We ran PBEsol+Gutzwiller on CoNi (space group P-6m2) (bands: pbesol) and found that its mass enhancement in the Gutzwiller approximation is 1.38, its γ per f.u. (Gutzwiller) is 14.9 mJ/(mol K²) and its r.m.s. on-site magnetic moment per Cartesian component at the largest-moment site (Gutzwiller method) is 1.75 Bohr magnetons.
We ran r²SCAN+Gutzwiller on Ca3Lu2CrFe4C10 (space group Amm2) and found that its mass enhancement in the Gutzwiller approximation is 1.16 and its r.m.s. on-site magnetic moment per Cartesian component at the largest-moment site (Gutzwiller method) is 1.81 Bohr magnetons.
We ran PBEsol+Gutzwiller on thiospinel CuV2S4 and found that its mass enhancement in the Gutzwiller approximation is 1.21, its γ per f.u. (Gutzwiller) is 15.9 mJ/(mol K²) and its r.m.s. on-site magnetic moment per Cartesian component at the largest-moment site (Gutzwiller method) is 1.79 Bohr magnetons.
We ran r²SCAN+Gutzwiller on MoFeSi (space group Pnma) and found that its mass enhancement in the Gutzwiller approximation is 1.17 and its r.m.s. on-site magnetic moment per Cartesian component at the largest-moment site (Gutzwiller method) is 1.69 Bohr magnetons.
We ran r²SCAN+Gutzwiller on HfTiMnNiSi2 (space group P2_1/m) and found that its mass enhancement in the Gutzwiller approximation is 1.13, its γ per f.u. (Gutzwiller) is 13.2 mJ/(mol K²) and its r.m.s. on-site magnetic moment per Cartesian component at the largest-moment site (Gutzwiller method) is 1.88 Bohr magnetons.
When VCrMn4Co6B6 (space group Pmm2) is calculated with r²SCAN+Gutzwiller, the mass enhancement in the Gutzwiller approximation is 1.18 and the r.m.s. on-site magnetic moment per Cartesian component at the largest-moment site (Gutzwiller method) is 1.86 Bohr magnetons.